{"formula": "gaseous RuMe2", "case": "name: dimethylruthenium", "xc": "ωB97X-D3(BJ)", "ZPVE [eV]": 1.906}
{"formula": "gaseous IrOBr2⁺", "case": "singlet, cation of: dibromooxoiridium", "xc": "ωB97X-D3(BJ)", "ZPVE [eV]": 0.137}
{"formula": "gaseous CH2=C=O⁻", "case": "doublet, anion of: ketene", "xc": "ωB97X-D3(BJ)", "remark": "the ion is at best metastable", "ZPVE [eV]": 0.818, "lowest vibrational frequency in the harmonic approximation [cm^-1]": 478, "highest harmonic frequency [cm^-1]": 3206}
{"formula": "gaseous Pt(OH)2⁻", "case": "doublet, anion of: dihydroxoplatinum", "xc": "ωB97X-D3(BJ)", "ZPVE [eV]": 0.705, "lowest vibrational frequency in the harmonic approximation [cm^-1]": 144, "highest harmonic frequency [cm^-1]": 3830}
{"formula": "gaseous Se(CF3)2", "case": "name: bis(trifluoromethyl)selenium", "xc": "ωB97X-D3(BJ)", "ZPVE [eV]": 0.794}
{"formula": "gaseous BMe2(SiCl3)⁻", "case": "doublet, anion of: dimethyl(trichlorosilyl)borane", "xc": "ωB97X-D3(BJ)", "ZPVE [eV]": 2.235}
{"formula": "gaseous SnCl4(OH2)⁺", "case": "doublet, cation of: aquatetrachlorotin", "xc": "ωB97X-D3(BJ)", "ZPVE [eV]": 0.809, "lowest vibrational frequency in the harmonic approximation [cm^-1]": 60, "highest harmonic frequency [cm^-1]": 3852}
{"formula": "gaseous HfF4(AsH3)⁻", "case": "doublet, anion of: (arsine)tetrafluorohafnium", "xc": "ωB97X-D3(BJ)", "ZPVE [eV]": 0.784}
{"formula": "gaseous Ta(allyl)Cl4⁺", "case": "doublet, rearranged, cation of: (allyl)tetrachlorotantalum", "xc": "ωB97X-D3(BJ)", "ZPVE [eV]": 2.041}
{"formula": "gaseous ScCl3(AsH3)⁻", "case": "doublet, anion of: (arsine)trichloroscandium", "xc": "ωB97X-D3(BJ)", "ZPVE [eV]": 0.742, "lowest vibrational frequency in the harmonic approximation [cm^-1]": 33, "highest harmonic frequency [cm^-1]": 2275}
{"formula": "gaseous TaClBr⁺", "case": "triplet, cation of: bromochlorotantalum", "xc": "ωB97X-D3(BJ)", "ZPVE [eV]": 0.054}
{"formula": "gaseous Pt(PF3)3⁻", "case": "doublet, anion of: tris(trifluorophosphine)platinum", "xc": "ωB97X-D3(BJ)", "ZPVE [eV]": 0.828}
{"formula": "gaseous SnH2(AsH3)⁻", "case": "doublet, anion of: (arsine)dihydridotin", "xc": "ωB97X-D3(BJ)", "ZPVE [eV]": 0.892, "lowest vibrational frequency in the harmonic approximation [cm^-1]": 55, "highest harmonic frequency [cm^-1]": 2280}
{"formula": "gaseous Rh(NH2)2⁻", "case": "triplet, anion of: diamidorhodium", "xc": "ωB97X-D3(BJ)", "remark": "a ground state's spin is unsure", "ZPVE [eV]": 1.269, "highest harmonic frequency [cm^-1]": 3623}
{"formula": "gaseous Si(NSi2H6)", "case": "name: (disilylamido)silicon", "xc": "ωB97X-D3(BJ)", "ZPVE [eV]": 1.570}
{"formula": "gaseous GaH3(OMe2)⁺", "case": "doublet, cation of: (dimethyl ether)trihydridogallium", "xc": "ωB97X-D3(BJ)", "ZPVE [eV]": 2.729}
{"formula": "gaseous NbI5⁺", "case": "doublet, rearranged, cation of: niobium pentaiodide", "xc": "ωB97X-D3(BJ)", "ZPVE [eV]": 0.107, "lowest vibrational frequency in the harmonic approximation [cm^-1]": 9, "highest harmonic frequency [cm^-1]": 318}
{"formula": "gaseous SnCl2(NMe2)⁺", "case": "singlet, cation of: dichloro(dimethylamido)tin", "xc": "ωB97X-D3(BJ)", "ZPVE [eV]": 2.328}
{"formula": "gaseous In(dmp)⁺", "case": "doublet, cation of: (3-dimethylaminopropyl)indium", "xc": "ωB97X-D3(BJ)", "ZPVE [eV]": 4.580}
{"formula": "gaseous SeH(NHMe)⁺", "case": "doublet, cation of: hydrido(methylamido)selenium", "xc": "ωB97X-D3(BJ)", "ZPVE [eV]": 1.702, "lowest vibrational frequency in the harmonic approximation [cm^-1]": 93, "highest harmonic frequency [cm^-1]": 3587}
{"formula": "gaseous P(NH2)2⁻", "case": "singlet, anion of: diamidophosphorus", "xc": "ωB97X-D3(BJ)", "ZPVE [eV]": 1.414, "lowest vibrational frequency in the harmonic approximation [cm^-1]": 278, "highest harmonic frequency [cm^-1]": 3572}
{"formula": "gaseous TeOF3⁺", "case": "triplet, cation of: trifluorooxotellurium", "xc": "ωB97X-D3(BJ)", "remark": "a ground state's spin is unsure", "ZPVE [eV]": 0.211, "lowest vibrational frequency in the harmonic approximation [cm^-1]": 96, "highest harmonic frequency [cm^-1]": 766}
{"formula": "gaseous SO2I2", "case": "name: diiododioxosulfur", "xc": "ωB97X-D3(BJ)", "ZPVE [eV]": 0.298, "lowest vibrational frequency in the harmonic approximation [cm^-1]": 93, "highest harmonic frequency [cm^-1]": 1443}
{"formula": "gaseous Mo(CO)(PMe3)", "case": "name: carbonyl(trimethylphosphine)molybdenum", "xc": "ωB97X-D3(BJ)", "ZPVE [eV]": 3.362}
{"formula": "gaseous BH(OMe)⁻", "case": "singlet, anion of: hydrido(methoxo)boron", "xc": "ωB97X-D3(BJ)", "ZPVE [eV]": 1.387, "lowest vibrational frequency in the harmonic approximation [cm^-1]": 119, "highest harmonic frequency [cm^-1]": 3073}
{"formula": "gaseous Hf(MeCp)2Me(OMe)⁻", "case": "doublet, anion of: methoxo(methyl)bis(methylcyclopentadienyl)hafnium", "xc": "ωB97X-D3(BJ)", "remark": "more diffuse functions might bind the anion more; the ion is at best metastable", "ZPVE [eV]": 8.124}
{"formula": "gaseous InOCl", "case": "name: chlorooxoindium", "xc": "ωB97X-D3(BJ)", "ZPVE [eV]": 0.093}
{"formula": "gaseous Hf(OH)2⁺", "case": "doublet, cation of: dihydroxohafnium", "xc": "ωB97X-D3(BJ)", "ZPVE [eV]": 0.711, "lowest vibrational frequency in the harmonic approximation [cm^-1]": 163, "highest harmonic frequency [cm^-1]": 3916}
{"formula": "gaseous BH(NMe2)⁻", "case": "singlet, anion of: (dimethylamido)hydridoboron", "xc": "ωB97X-D3(BJ)", "remark": "the ion is at best metastable", "ZPVE [eV]": 2.503}
{"formula": "gaseous RhS2", "case": "name: rhodium disulfide", "xc": "ωB97X-D3(BJ)", "remark": "a ground state's spin is unsure; a species has a lower, rearranged form", "ZPVE [eV]": 0.072}
{"formula": "gaseous Co(SiH3)(CO)4⁻", "case": "doublet, anion of: tetracarbonyl(silyl)cobalt", "xc": "ωB97X-D3(BJ)", "ZPVE [eV]": 1.530}
{"formula": "gaseous ZnEt(OiPr)⁺", "case": "doublet, cation of: ethyl(isopropoxo)zinc", "xc": "ωB97X-D3(BJ)", "ZPVE [eV]": 4.391}